Crystal	Symmetry	Theory	Result
SnCa3I8	R-3m, #166	r2SCAN+rVV10	mean Bader effective charge Q_B of Ca 1.52 e; mean Bader effective charge Q_B of Sn 0.97 e; mean Bader effective charge Q_B of I -0.69 e
ZnPO3F	P-1, #2	r2SCAN	energy separation between the two highest valence bands 0.10 eV
CuYCsBr6	P1, #1	r2SCAN+rVV10	V/N 32.9 Å3/atom
La2Ag3AuZn4	P-4m2	r2SCAN	electronic density of states at the Fermi level N(E_F) 0.78 per eV per atom
Zn2AgTi	Fm-3m, #225	r2SCAN	imaginary part of the dielectric constant due to interband transitions at 3 eV 11; imaginary part of the dielectric constant due to interband transitions at 5 eV 12
TcBaF6	R-3, #148	r2SCAN	m_h (∥ ab) 17 m₀; hole eff. mass (c direction) 19 m₀
InMgNaBr6	P-31c, #163	r2SCAN+SOC	spin splitting of the valence band 0.00 meV; k-linear spin-splitting coefficient of the valence band 0.00 eV Å; spin-orbit-induced spin splitting in the conduction band 0.00 meV; spin-splitting coefficient α for conduction electrons 0.00 eV Å
GaRhZr2	P2_1/m, #11	r2SCAN	450 nm reflectance 46 %; 550 nm reflectance 49 %; 633 nm reflectance 54 %; 650 nm reflectance 55 %
Ca6Sr2P	Fm-3m, #225	r2SCAN	small-sphere absorption in water over the 400–700 nm range 47 μm²/μm³; small-sphere absorption in water over the 700–1350 nm range 14 μm²/μm³
Pd4CaAs2	Cmmm, #65	r2SCAN	product of resistivity and electron mean free path along the least favourable axis 19.5 ×10⁻¹⁶ Ω m²
CsZn2In2F7	R32	r2SCAN	In 5p orbital occupancy per atom 0.7; occupied In 5p band center relative to the valence band maximum -3.47 eV; F 2p orbital occupancy per atom 5.7; occupied F 2p band center relative to the valence band maximum -5.32 eV
Pd6Ca2BAs	Pmmn, #59	r2SCAN	absolute value of the nuclear quadrupole coupling constant of boron 0.275 MHz; highest nuclear quadrupole resonance frequency of boron 0.138 MHz; V_zz at the As nucleus -7.38 ×10²¹ V/m²; arsenic electric field gradient (EFG) asymmetry parameter 0.37; absolute value of the nuclear quadrupole coupling constant of arsenic 55.5 MHz; highest nuclear quadrupole resonance frequency of arsenic 28.4 MHz
C18H15N3O	P-1, #2	r2SCAN+rVV10	theoretical min. direct gap 3.12 eV
AuRhNiZr	Pmmm, #47	r2SCAN	product of resistivity and electron mean free path along the least favourable axis 50.3 ×10⁻¹⁶ Ω m²
V3ZrO9	Cc, #9	HSE06	theoretical min. direct gap 1.90 eV
Pt2Y3	P4/mbm, #127	r2SCAN	mean Y Bader volume 18.0 Å^3; mean Pt Bader volume 32.4 Å^3